First-principles data

PrAuPb [P63/mmc] by r2SCAN (remark: 4f moments left out) -> net magnetization 0.00 μ_B/atom
La2ScRh3 [R-3m] by PBE -> net magnetization 0.00 μ_B/atom
Si [P42/mnm, no. 136] by r2SCAN -> net magnetization 0.00 μ_B/atom
TlBiO2 [R-3m] by r2SCAN+rVV10 -> net magnetization 0.00 μ_B/atom
K2LiLuBi2 [P-4m2] by r2SCAN+rVV10 -> net magnetization 0.00 μ_B/atom
LaCuSiS4 [I-4, no. 82] by r2SCAN -> net magnetization 0.00 μ_B/atom
ZrO2 [Imma, no. 74] by PBE -> net magnetization 0.00 μ_B/atom
Li2MgSi [P63mc] by r2SCAN -> net magnetization 0.00 μ_B/atom